clean GaAs(110), recoil ejection of As from the surface, kick 25° from the outward normal at a random open azimuth to the As atom, which has 3 As-Ga bonds to the surface and is outermost, 1.35 nm² cell at 0 K, one trajectory after a recoil of 9.215 eV / r2SCAN molecular dynamics / restoring force on the arsenic atom at t = 12.41 fs: 2.21 eV/Å / restoring force on the arsenic atom at t = 24.53 fs: 2.99 eV/Å / restoring force on the arsenic atom at t = 38.1 fs: 2.73 eV/Å / restoring force on the arsenic atom at t = 56 fs: 1.62 eV/Å / restoring force on the arsenic atom at t = 75.51 fs: 1.46 eV/Å / restoring force on the arsenic atom at t = 96.64 fs: 1.31 eV/Å